Calculated properties

PBE predicts that Na3VP2Cl2 (Fmm2) has a directionally averaged hole effective mass (harmonic mean) of 1.172 m₀.
LDA gives TiNbC2 (P4/mmm) a mean atomic volume of 10.4 Å³/atom.
PBEsol predicts that Ga3AlPAs3 (R3m) (biaxial ε_∥ = -1%, (0001) plane) has an electron band mass of 0.07 m₀.
GW (G0W0 from LDA) gives KNbO3 (Pm-3m) a computed band gap of 2.58 eV.
r²SCAN predicts that NaAgBr2 (P3m1) has a mean atomic volume of 25.1 Å³/atom.
PET-OMat-S (machine-learned potential) predicts that MnFe3Pt2Pd2 (Pmmm) has a bulk modulus B of 120 GPa.
r2SCAN+rVV10 predicts that NiPSe3 (R3) (biaxial ε_∥ = +1.5%, (0001) plane) has a mean atomic volume of 21.9 Å³/atom.
PBE predicts that a 2D sheet of HgSnS2 has an average two-dimensional elastic modulus E_2D of 25.19 N/m.
MACE-MPA-0 (machine-learned potential) gives Ta3Mo3Co7 (R3m) a single-crystal elastic constant C44 of 74.67 GPa.
PBEsol gives hcp Hf (P63/mmc) (remark: without LO-TO splitting) a top zone-centre optical mode of 103 cm^-1.
PBE+D3(BJ) gives WMoSTe2Se (Pmn2_1) (biaxial ε_∥ = +2.4%, (010) plane) an a-axis lattice constant of 3.428 Å, a lattice constant b of 13.16 Å, a unit-cell edge length c of 5.886 Å, a calculated density of 8.080 g/cc, a mean distance to the closest neighbouring atom of 2.561 Å and a d_min(Mo–first shell) of 2.423 Å.
SevenNet-l3i5 (machine-learned potential) predicts that Hf4TiCN4 (R3m) has a mean atomic volume of 11.5 Å³/atom.